Computed values

Crystal; Symmetry; Case; Theory; Remark; Result
gas-phase oxygen transfer IrCp + N2O → IrOCp + N2; -; -; collision theory for hard spheres 5 Å across; "not checked against measurements; no saddle was found, and the real rate may be far lower; needs a change of spin, so may be far slower"; "base-10 logarithm of an upper bound to the singlet-path bimolecular rate constant in cm³ molecule⁻¹ s⁻¹ at 100 °C in the high-pressure limit -9.4; base-10 logarithm of an upper bound to the singlet-path bimolecular rate constant in cm³ molecule⁻¹ s⁻¹ at 200 °C in the high-pressure limit -9.4; base-10 logarithm of an upper bound to the singlet-path bimolecular rate constant in cm³ molecule⁻¹ s⁻¹ at 300 °C in the high-pressure limit -9.4; base-10 logarithm of an upper bound to the singlet-path bimolecular rate constant in cm³ molecule⁻¹ s⁻¹ at 400 °C in the high-pressure limit -9.3"
bare (111)-oriented aluminum surface; -; ordered monolayer of the alkyne C14H26 (R-C≡CH → RCC* + ½ H2, R = dodecyl), 4.84 molecules/nm², 1 per cell; BEEF-vdW on rev-vdW-DF2 geometries; not checked against measurements; work function Φ of the uncoated substrate 4.32 eV
fluorinated wurtzite ZnO(101̄0) with 11.9 F per nm²; -; "surface Zn atom (bonded to F and 2 O, and to Cl of the adsorbate; 1.0 Å below the adsorbate-free surface's top heavy atom) beside reacted BCl3 (split into BCl2 (on O) and Cl (on Zn)), surface coverage 0.75 nm⁻²"; PBEsol ΔSCF on r2SCAN+rVV10 geometries; "its lab check passed, but had no case like this; the surface is metastable, as it has a lower form; other products may be lower"; binding energy offset of the zinc 2p3/2 photoemission peak from the substrate's own peak 0.81 eV
α-quartz GeO₂; -; fluorine substitutional on oxygen (F_O), spin magnetic moments of 0 and 1 μB in charge states +1 and 0, respectively; DFT-HSE06; one charge is never the lowest (negative U); "configuration-coordinate difference ΔQ between the q = +1 and q = 0 equilibrium geometries 6.32 amu^½ Å; ΔR_max between charge states +1 and 0 0.74 Å"
hydroxyl-terminated beta-Ga₂O₃ (010) surface carrying 5.8 OH/nm² at terminal sites and 5.8 OH/nm² at bridging sites; -; "surface Ga atom (bonded to 5 O, and to O of the adsorbate; 1.8 Å below the adsorbate-free surface's top heavy atom) beside the adsorbed product of the step O-GaMe2* + O3 → O-GaMe(OOOMe)* (earlier: GaMe3 binds at O-H and loses Me as CH4), surface coverage 0.73 nm⁻²"; HSE06 ΔSCF on r2SCAN+rVV10 geometries; "its lab check passed, but had no case like this; the product may have lower forms"; binding energy offset of the gallium 2p3/2 photoemission peak from the substrate's own peak -0.15 eV
alpha-quartz SiO₂; P3₂21; pair made of a lithium interstitial defect and a carbon substitutional on oxygen (Liᵢ–C_O), charge 0, spin 1/2, about C1 symmetry, nucleus: O with 2 Si at 1.61 to 1.62 Å, 2.81 Å from the atom with the most spin; DFT-HSE06; -; site-projected net spin of p character (PAW sphere) 0.017 electrons
tetragonal Bi₂O₂Se; I4/mmm; (101) surface plane, anti-ThCr2Si2-type structure, 18.6 Å slab, relaxed in the 1×1 cell, cut between atomic planes 1.10 Å apart, with Bi outermost on both sides, for the Se atom 1.06 Å below the outermost atom; DFT-r2SCAN; -; "out-of-plane displacement Δz from the bulk site (positive outward) 0.03 Å; lateral atomic relaxation from the bulk-truncated position 0.02 Å; Bader charge -0.95 e; d_min(Se-Bi) 2.915 Å"
gaseous ZnCl(OAc); -; name: (acetato)chlorozinc; G0W0@ωB97X-D3(BJ)//ωB97X-D3(BJ); not checked against measurements; "binding energy of occupied level 8, counted from the highest, with levels of like energy grouped 15.0 eV; binding energy of occupied level 9, counted from the highest, with levels of like energy grouped 16.5 eV; binding energy of occupied level 10, counted from the highest, with levels of like energy grouped 16.6 eV; binding energy of occupied level 11, counted from the highest, with levels of like energy grouped 16.6 eV; binding energy of occupied level 12, counted from the highest, with levels of like energy grouped 18.2 eV; binding energy of occupied level 13, counted from the highest, with levels of like energy grouped 18.5 eV"
thermal ALD cycle Ni(PF₃)₄ → purge → Al(CH₃)₃ → purge for Ni₂Al₃ on the Al-terminated (101̄1) surface of Ni₂Al₃; -; doses: 10 Pa for 2 s then 100 Pa for 10 s, with 5 s purges; a mean-field microkinetic model on RPBE//rev-vdW-DF2 (worse than guessing on published processes); "this model missed its lab check; saturation is unsure, as dense layers rebuild the surface; no growth of Ni2Al3, with solid C favoured; that may be false, as this functional puts deposition too far uphill; the co-reactant alone keeps depositing its own metal"; "net per-cycle Al growth at 300 °C 0.36 atoms/nm²; net per-cycle Ni growth at 300 °C 0.00 atoms/nm²"
amorphous gallium-zinc oxide (5:1 Ga:Zn); -; "O atom (bonded to 2 Ga and 1 Zn; 3.16 Å from the defect) at an O vacancy holding one H (charge +1; as H on metal; the missing O was bonded to 3 Ga; nearest metals Ga at 1.8 Å, Ga at 2.1 Å, Ga at 2.9 Å, Ga at 3.1 Å and Ga at 3.7 Å)"; DFT-r2SCAN; "such values missed their lab check; a learned potential made the glass; includes a lasting rearrangement of the glass"; "¹⁷O QCC (C_Q) 5.28 MHz; EFG tensor asymmetry 0.50"
Ir(111)-(2×2)-O (fcc hollow, 1/4 ML); -; band of the antisymmetric C-H stretch of CH3 bonded to Pt (6 modes per cell) at the reacting site after the step Pt(MeCp)Me3 → C9H15Pt* + H* (Pt(MeCp)Me3 dissociates at a C-H bond of the ring's methyl), simulation cell of 1.0 nm²; rev-vdW-DF2; "such values missed their lab check in r2SCAN+rVV10; the product may have lower forms"; intensity-weighted mean harmonic frequency 3032 1/cm
amorphous HfO2 with 6.7 F per nm²; -; N atom (bonded to N and O) of intact adsorbed N2O, coverage 0.84 per nm²; r2SCAN on r2SCAN+rVV10 geometries; "one small patch, and a learned potential made the glass; the surface is metastable, as it has a lower form; less sure, as electrons probably drifted into a level that the hole pulls down"; "Bader charge of N with the core hole (hole charge included) -0.33 e; core-hole-induced increase in the adsorbate's Bader electron count (overestimates CT) 0.33"
zircon-type ZrSiO₄; -; phosphorus substitutional on silicon (P_Si), spin-polarized, total moment 1 μB at charge state 0 and 0 μB at charge state -1, not the lowest-energy structure but a metastable one at charge state 0; DFT-r2SCAN; "one charge is never the lowest (negative U); it has rearranged away from the named sites; a lower electronic state was found; such values missed their lab check"; "structural relaxation energy of the q = 0 state from the atomic positions of the q = -1 state 2.76 eV; structural relaxation energy of the q = -1 state from the atomic positions of the q = 0 state 1.76 eV"
Al,Ta-codoped polar orthorhombic Hf₀.₅Zr₀.₅O₂ (Pca2₁) with 6.25% Al and 6.25% Ta on the cation sites; -; (001)-oriented film at 0% epitaxial strain, biaxial, one Hf₁₄Zr₁₄Al₂Ta₂O₆₄ special quasirandom structure, uniform switching through the t-phase; DFT-PBEsol; "the same calculation in r2SCAN+rVV10 missed its lab check; the tetragonal structure is distorted; real films switch at far lower fields"; "Ec (intrinsic, max. path slope, forward) 10.6 MV/cm; intrinsic Ec from the steepest slope of the path (backward) 11.0 MV/cm"
stibnite (Sb₂S₃); -; germanium substitutional on sulfur (Ge_S), Wyckoff position 4c, coordinated by 3 Sb at an average distance of 2.75 Å; r2SCAN+rVV10; -; "QTAIM charge of the Ge atom with the defect in the +4 charge state 0.82 e; QTAIM charge of the Ge atom with the defect in the +2 charge state 0.56 e; QTAIM charge of the Ge atom with the defect in the 0 charge state 0.15 e; QTAIM charge of the Ge atom with the defect in the -2 charge state -0.31 e"
cubic Y2O3; Ia-3; Ca on Y's site next to Hf on Y's site, charge +1, spin 1/2, on the Y site with 6 O at a mean 2.28 Å and the Y site with 6 O at a mean 2.28 Å, about C1 symmetry, nucleus: O with 3 Y at 2.30 to 2.53 Å and 1 Ca at 2.51 Å, with the most spin; DFT-HSE06; -; "isotropic ¹⁷O hyperfine constant A_iso -36.0 MHz; anisotropic part b of the ¹⁷O hyperfine interaction (A∥ = a_iso + 2b) -116 MHz; oxygen-17 quadrupole coupling constant (QCC) -15.0 MHz; asymmetry parameter of the electric-field-gradient (EFG) tensor 0.06; spin density integrated over the atom's Voronoi cell 0.797 electrons; net s-electron spin within the atom's projector augmented-wave sphere 0.010 electrons"
the reaction H2* → 2 H* on Al/Ni-terminated NiAl(110) precovered with 14.9 H per nm²; -; 0.94 nm² cell; rev-vdW-DF2; DFT didn't follow the whole path; "H···H distance in the TS, breaking bond 0.77 Å; imaginary frequency of the transition state (magnitude, rigid slab) 334 1/cm; net Bader charge on the adsorbate in the activated complex -0.02 e; zero-point energy correction to the forward activation energy 0.04 eV"
one Ne atom on free-standing graphene with a divacancy whose 4 rim atoms each carry one H; -; -; transition-state theory on RPBE-D3(0) on r2SCAN+rVV10 geometries; "not checked against measurements; rough, by a factor of ten or more; no tunnelling"; "log₁₀ of the per-pore translocation rate in s⁻¹ from gas at 25 °C and 1 bar -48.6; log₁₀ of the per-pore translocation rate in s⁻¹ from gas at 400 °C and 1 bar -18.2"
H_i in a-In-Sn-Zn-O (In:Sn:Zn = 1:1:1); -; mean of the samples; r2SCAN + transition-state theory; "a learned potential made the glass; the activation energy is too high, to judge by measurements on In-Ga-Zn oxides"; "log10(D [cm²/s]) (q = +1, T = 100 °C) -18.6; log10(D [cm²/s]) (q = +1, T = 200 °C) -15.1; log10(D [cm²/s]) (q = +1, T = 300 °C) -12.8; log10(D [cm²/s]) (q = +1, T = 400 °C) -11.2"
rearranged form of bare β-Si3N4(0001); -; one impact of a neutral 25 eV Cl atom, incident along the normal, aimed at a point 0.1 Å from the highest Si atom, on a line that passes 0.10 Å from Si 0.6 Å below the top and 1.66 Å from N at the top, slab at 0 K; PBEsol on r2SCAN geometries; "not checked against measurements; one trajectory, not a mean"; net energy change after the Cl impact: relaxed slab with the Cl plus whatever left it at rest, minus pristine slab plus free Cl -0.79 eV
α-Al2O3; R-3c; C on O's site next to Y on Al's site, charge +1, spin 1/2, about C1 symmetry, nucleus: Al with 6 O at 1.84 to 1.97 Å, 2.88 Å from the atom with the most spin; PBEsol on HSE06 geometries; a lower, rearranged state exists; "e²qQ/h of ²⁷Al 4.18 MHz; spin density integrated over the atom's Voronoi cell 0.007 electrons"
a Si dangling bond (backed by one Ge, one O and one Si) with added H near the interface of SiO2 on Si0.5Ge0.5(001) strained to Si; -; 0.7 Å into the Si0.5Ge0.5 from interface 2; DFT-r2SCAN; "one site in one model; this method missed its lab check"; "bond length Si-H (q = 0) 1.461 Å; harmonic wavenumber of the Si-H stretching vibration for charge state 0 2368 1/cm; fundamental Si-H stretch frequency (anharmonic), charge state 0 2313 1/cm; harmonic vibrational frequency of the Si-D stretch, charge 0 1704 1/cm; anharmonic Si-D stretching frequency, charge state 0 1675 1/cm"
complexation of aqueous Zr(OH)₄(H₂O)₂ by C₄H₄O₄ to form Zr(C₄H₂O₄)(OH)₂(H₂O)₂ plus 2 H₂O; -; ligand, in any protonation state: maleate; r2SCAN-D4/SMD//B3LYP-D4 with no outer waters; not checked against measurements, and ωB97M-V/SMD's mean absolute error on binding constants is 9.3 log units; log_10 K (25 °C) 8.8
amorphous indium-gallium oxide (1:2 In:Ga); -; O atom (bonded to 3 Ga at 1.86 to 1.97 Å), no defects, quench #3; DFT-r2SCAN; "such values missed their lab check; a learned potential made the glass"; "¹⁷O QCC (C_Q) 6.13 MHz; EFG tensor asymmetry 0.26"